Simulation summary

amorphous InGaZnO₄ with a low mass density of 5.24 g cm⁻³, In atom (neighbours O at 2.07, 2.11, 2.15, 2.16 and 2.21 Å; nearest metal Ga at 2.98 Å; 7.3 Å from the defect) at an O vacancy holding two H (charge +1; as one H on metal and a hydroxyl; the missing O was bonded to 1 In, 1 Ga and 1 Zn; nearest metals Ga at 1.7 Å, Zn at 2.0 Å, Zn at 2.9 Å, In at 3.0 Å and In at 3.6 Å) / LAK on r2SCAN geometries (remark: not checked against measurements; a learned potential made the glass; the isotropic part lacks core polarization) / isotropic part of the ¹¹⁵In hyperfine tensor 82.0 MHz / principal value of A(¹¹⁵In) with the smallest magnitude 81.0 MHz / principal ¹¹⁵In hyperfine coupling constant of intermediate magnitude 82.0 MHz / principal ¹¹⁵In hyperfine coupling constant of greatest magnitude 83.0 MHz